Simulation summary

Crystal; Space group; Case; Method; Remark; Result
BaSr₃Zr₂O₈; Amm2, no. 38; -; r2SCAN; doubtful; hole conductivity effective mass (directional harmonic mean) 1.700 mₑ
Cu₂GaAlO₄; P-3m1, no. 164; -; PBE; doubtful; hole conductivity effective mass (directional harmonic mean) 2.054 mₑ
WMoS₂Te₂; Cm, no. 8; sheet, number of layers: 1; r2SCAN+D3(BJ); -; hole conductivity effective mass (directional harmonic mean) 3.765 mₑ
Y₄Ti₃SnO₁₄; R-3m, no. 166; -; LDA; doubtful; hole conductivity effective mass (directional harmonic mean) 1.103 mₑ
Li4H3O3Br; P21/m; -; PBE; doubtful; hole conductivity effective mass (directional harmonic mean) 2.896 mₑ
GaAlS₃; R3c, no. 161; -; r2SCAN+D4; -; "hole conductivity effective mass (directional harmonic mean) 0.625 mₑ; shear modulus (VRH average) 47.93 GPa; Young's modulus (Voigt–Reuss–Hill average) 124.8 GPa; elastic stiffness c11 182.8 GPa; elastic stiffness c12 81.59 GPa; elastic stiffness c13 57.31 GPa"
1T-hafnium disulfide; -; sheet, 2 layers thick; LDA; -; hole conductivity effective mass (directional harmonic mean) 0.241 mₑ
Fe₄SbAs₃S₄; P1, no. 1; -; r2SCAN; doubtful; hole conductivity effective mass (directional harmonic mean) 1.357 mₑ